formula & symmetry & system & functional & remark & result \\
\hline
tetragonal SrTiO$_{3}$ & I4/mcm, No. 140 & Pd at the Ti position, net magnetization 0 μB (q = 0), 1 μB (q = -1) & DD-r²SCAN + one-dimensional multiphonon theory with HSE06 coupling & depends on the cell's size; may include a distortion of the host itself; from an extrapolated curve; such values missed their lab check badly, and real capture can be far faster & direct MPE electron capture cross section at 300 K (initial charge 0) 2e-16 cm² \\
wurtzite GaN & P6$_{3}$mc, No. 186 & complex of Be at the Ga position and the N vacancy, net magnetization 0 μB (q = +2), 1 μB (q = +1) & HISS + one-dimensional multiphonon theory with HSE06 coupling & one charge is never the lowest (negative U); such values missed their lab check badly, and real capture can be far faster & direct multiphonon-emission cross section for valence-band hole capture at 300 K, q = +1 5.9e-19 cm² \\
monoclinic ZrO2 & P21/c & Se on O's site, on the O site with 3 Zr neighbours at a mean 2.09 Å, net spin 1 μB at charge +1 and 0 μB at charge 0 & HISS + one-dimensional multiphonon theory with HSE06 coupling & it has rearranged away from the named sites; one charge is never the lowest (negative U); the host also self-traps holes; from an extrapolated curve; such values missed their lab check badly, and real capture can be far faster & direct multiphonon-emission cross section for valence-band hole capture at 300 K, q = 0 2.7e-22 cm² \\
baddeleyite-type HfO$_{2}$ & - & complex of Ca at the Hf position and the F interstitial, spin state with total moment 1 μB for defect charge -2 and 0 μB for defect charge -3, metastable form of the defect at charge -3 & HISS + one-dimensional multiphonon theory with HSE06 coupling & one charge is never the lowest (negative U); the host also self-traps holes; from an extrapolated curve; other routes probably dominate; depends on where the coupling is taken; such values missed their lab check badly, and real capture can be far faster & direct multiphonon-emission cross section for valence-band hole capture at 300 K, q = -3 1.3e-16 cm² \\
4H-SiC & - & complex of S at the C position and a C interstitial, C_h site, net magnetic moment 0 μB when the charge is 0 and 1 μB when it is -1 & HSE06 + one-dimensional multiphonon theory & it has rearranged away from the named sites; such values missed their lab check badly, and real capture can be far faster & direct MPE electron capture cross section at 300 K (initial charge 0) 3.4e-15 cm²; direct MPE electron capture cross section at 150 K (initial charge 0) 3.6e-15 cm²; direct MPE electron capture cross section at 450 K (initial charge 0) 3.6e-15 cm²; nonradiative electron capture coefficient at 300 K, direct multiphonon emission, for a center initially in charge state 0 6.7e-08 cm³/s; E$_{σ}$ for electron capture near 300 K, initial charge state q = 0 0.00 eV \\
α-quartz SiO$_{2}$ & P3$_{2}$21, No. 154 & complex of C at the O position and the K interstitial, net magnetization 1 μB (q = 0), 0 μB (q = -1) & r²SCAN + one-dimensional multiphonon theory with HSE06 coupling & other routes probably dominate; such values missed their lab check badly, and real capture can be far faster & direct MPE electron capture cross section at 300 K (initial charge 0) 1.2e-22 cm² \\
α-Al$_{2}$O$_{3}$ & R$\bar{3}$c, No. 167 & complex of Ga at the Al position and the H interstitial, spin state with total moment 1 μB for defect charge -2 and 0 μB for defect charge -3, metastable form of the defect at charge -2 & HSE06 + one-dimensional multiphonon theory & it has rearranged away from the named sites; the pair isn't bound at some charges; such values missed their lab check badly, and real capture can be far faster & direct MPE electron capture cross section at 300 K (initial charge -2) 5.7e-19 cm²; direct MPE electron capture cross section at 150 K (initial charge -2) 2.5e-20 cm²; direct MPE electron capture cross section at 450 K (initial charge -2) 3.1e-18 cm²; nonradiative electron capture coefficient at 300 K, direct multiphonon emission, for a center initially in charge state -2 1.1e-11 cm³/s; E$_{σ}$ for electron capture near 300 K, initial charge state q = -2 0.11 eV \\
zinc-blende GaP & - & Hf at the Ga position, net magnetization 0 μB (q = +1), 1 μB (q = 0) & HSE06 + one-dimensional multiphonon theory & from an extrapolated curve; other routes probably dominate; such values missed their lab check badly, and real capture can be far faster & direct MPE electron capture cross section at 300 K (initial charge +1) 1.1e-22 cm²; direct MPE electron capture cross section at 150 K (initial charge +1) 3.9e-24 cm²; direct MPE electron capture cross section at 450 K (initial charge +1) 2.3e-21 cm²; nonradiative electron capture coefficient at 300 K, direct multiphonon emission, for a center initially in charge state +1 2.1e-15 cm³/s; E$_{σ}$ for electron capture near 300 K, initial charge state q = +1 0.18 eV \\
β-Ga2O3 & C2/m & S on O's site next to a vacancy of Ga, on the Ga site with 4 O neighbours at a mean 1.84 Å and the O site with 3 Ga neighbours at a mean 1.87 Å, net spin 1 μB at charge +2 and 0 μB at charge +1, in a metastable form at charge +1 & HISS + one-dimensional multiphonon theory with HSE06 coupling & it has rearranged away from the named sites; one charge is never the lowest (negative U); the same atoms are lower as another defect; near or past the s-wave limit, so it only shows fast capture; such values missed their lab check badly, and real capture can be far faster & direct MPE electron capture cross section at 300 K (initial charge +2) 3.4e-12 cm² \\
bixbyite In2O3 & Ia-3 & Ag on In's site, on the In site with 6 O neighbours at a mean 2.18 Å, net spin 0 μB at charge +2 and 1 μB at charge +1 & r²SCAN + one-dimensional multiphonon theory with HSE06 coupling & the carrier changes its orbital on the way; the host also self-traps holes; the repulsion is overstated; such values missed their lab check badly, and real capture can be far faster & direct multiphonon-emission cross section for valence-band hole capture at 300 K, q = +1 1.3e-23 cm² \\
rutile (TiO$_{2}$) & - & O vacancy, net magnetization 0 μB (q = +2), 1 μB (q = +1) & HSE06 + one-dimensional multiphonon theory & depends on the cell's size; from an extrapolated curve; other routes probably dominate; such values missed their lab check badly, and real capture can be far faster & direct MPE electron capture cross section at 300 K (initial charge +2) 3.3e-16 cm²; direct MPE electron capture cross section at 150 K (initial charge +2) 3.2e-16 cm²; direct MPE electron capture cross section at 450 K (initial charge +2) 3.6e-16 cm²; nonradiative electron capture coefficient at 300 K, direct multiphonon emission, for a center initially in charge state +2 4e-09 cm³/s; E$_{σ}$ for electron capture near 300 K, initial charge state q = +2 0.01 eV \\
C-type Y$_{2}$O$_{3}$ & - & Ca at the Y position, Y site, CN = 6 (O), d$_{avg}$ = 2.28 Å, M = 2 μB (q = +1), 1 μB (q = 0) & HISS + one-dimensional multiphonon theory with HSE06 coupling & the same atoms are lower as another defect; the host also self-traps holes; from an extrapolated curve; such values missed their lab check badly, and real capture can be far faster & direct multiphonon-emission cross section for valence-band hole capture at 300 K, q = 0 2.2e-15 cm² \\
diamond-cubic Ge & Fd-3m & P on Ge's site next to P on Ge's site, net spin 1 μB at charge +1 and 0 μB at charge 0 & HISS + one-dimensional multiphonon theory with HSE06 coupling & the pair isn't bound at some charges; from an extrapolated curve; other routes probably dominate; such values missed their lab check badly, and real capture can be far faster & direct MPE electron capture cross section at 300 K (initial charge +1) 1.5e-15 cm² \\
cubic GaAs & - & Na at the Ga position, net magnetization 1 μB (q = -1), 0 μB (q = -2) & HSE06 + one-dimensional multiphonon theory & from an extrapolated curve; such values missed their lab check badly, and real capture can be far faster & direct multiphonon-emission cross section for valence-band hole capture at 300 K, q = -2 3.4e-14 cm²; direct multiphonon-emission cross section for valence-band hole capture at 150 K, q = -2 6.4e-15 cm²; direct multiphonon-emission cross section for valence-band hole capture at 450 K, q = -2 5.9e-14 cm²; hole trapping coefficient at 300 K via direct multiphonon emission, trap charge state -2 prior to capture 5.2e-07 cm³/s; E$_{a}$ of the hole-capture cross-section σ$_{p}$(T) around 300 K (initial charge state q = -2) 0.05 eV \\
c-Si & - & complex of substitutional As and the Cl interstitial, net magnetization 0 μB (q = +2), 1 μB (q = +1) & DD-r²SCAN + one-dimensional multiphonon theory with HSE06 coupling & one charge is never the lowest (negative U); the pair isn't bound at some charges; from an extrapolated curve; such values missed their lab check badly, and real capture can be far faster & direct multiphonon-emission cross section for valence-band hole capture at 300 K, q = +1 3.7e-18 cm² \\
BN & F$\bar{4}$3m, No. 216 & Ni at the B position, net magnetization 3 μB (q = 0), 2 μB (q = -1) & HSE06 + one-dimensional multiphonon theory & other routes probably dominate; such values missed their lab check badly, and real capture can be far faster & direct multiphonon-emission cross section for valence-band hole capture at 300 K, q = -1 1.7e-24 cm²; direct multiphonon-emission cross section for valence-band hole capture at 150 K, q = -1 2.5e-24 cm²; direct multiphonon-emission cross section for valence-band hole capture at 450 K, q = -1 2.5e-24 cm²; hole trapping coefficient at 300 K via direct multiphonon emission, trap charge state -1 prior to capture 2e-17 cm³/s; E$_{a}$ of the hole-capture cross-section σ$_{p}$(T) around 300 K (initial charge state q = -1) 0.00 eV \\
cassiterite (SnO$_{2}$) & - & Ca at the Sn position, net magnetization 1 μB (q = -1), 0 μB (q = -2) & DD-r²SCAN + one-dimensional multiphonon theory with HSE06 coupling & the carrier changes its orbital on the way; from an extrapolated curve; near or past the s-wave limit, so it only shows fast capture; such values missed their lab check badly, and real capture can be far faster & direct multiphonon-emission cross section for valence-band hole capture at 300 K, q = -2 3.1e-13 cm² \\
zincite (ZnO) & - & Ni at the Zn position, net magnetization 3 μB (q = +1), 2 μB (q = 0) & DD-r²SCAN + one-dimensional multiphonon theory with HSE06 coupling & from an extrapolated curve; other routes probably dominate; such values missed their lab check badly, and real capture can be far faster & direct MPE electron capture cross section at 300 K (initial charge +1) 7.4e-20 cm² \\
beta-Si$_{3}$N$_{4}$ & P6$_{3}$/m, No. 176 & complex of O at the N position and the O interstitial, N site, CN = 3 (Si), d$_{avg}$ = 1.73 Å, M = 1 μB (q = 0), 0 μB (q = -1) & HSE06 + one-dimensional multiphonon theory & from an extrapolated curve; near or past the s-wave limit, so it only shows fast capture; such values missed their lab check badly, and real capture can be far faster & direct multiphonon-emission cross section for valence-band hole capture at 300 K, q = -1 2.5e-13 cm²; direct multiphonon-emission cross section for valence-band hole capture at 150 K, q = -1 5.5e-13 cm²; direct multiphonon-emission cross section for valence-band hole capture at 450 K, q = -1 1.5e-13 cm²; hole trapping coefficient at 300 K via direct multiphonon emission, trap charge state -1 prior to capture 2.9e-06 cm³/s; E$_{a}$ of the hole-capture cross-section σ$_{p}$(T) around 300 K (initial charge state q = -1) -0.03 eV \\
alpha-quartz GeO$_{2}$ & P3$_{1}$21, No. 152 & F at the O position, net magnetization 0 μB (q = +1), 1 μB (q = 0) & HISS + one-dimensional multiphonon theory with HSE06 coupling & one charge is never the lowest (negative U); one vibration describes it poorly; from an extrapolated curve; other routes probably dominate; near or past the s-wave limit, so it only shows fast capture; such values missed their lab check badly, and real capture can be far faster & direct MPE electron capture cross section at 300 K (initial charge +1) 6.1e-14 cm² \\
wurtzite AlN & P63mc & Ge on Al's site next to a vacancy of N, net spin 0 μB at charge -2 and 1 μB at charge -3 & DD-r²SCAN + one-dimensional multiphonon theory with HSE06 coupling & such values missed their lab check badly, and real capture can be far faster & direct MPE electron capture cross section at 300 K (initial charge -2) 3.4e-20 cm² \\